DFT results

α-cristobalite SiO2(101) with 4.9 single silanols per nm², reaction O-Ni(C5H5)* + H2S → O-Ni(SH)* + CpH (co-reactant's ligand exchange; following O-H* + NiCp2 → O-Ni(C5H5)* + CpH; the grafted Ni is bonded to one O of the surface), 1.63 nm² cell by r2SCAN+rVV10 (remark: not checked against measurements) → adsorption energy before reaction (negative if bound) -0.58 eV, reaction energy (from the separated reactants to the separated products) 0.55 eV, reaction energy (from the separated reactants to the separated products, at the best site found) 0.39 eV, reaction energy (from the separated reactants to the adsorbed products, before desorption) -0.72 eV, desorption energy of the gaseous product 1.26 eV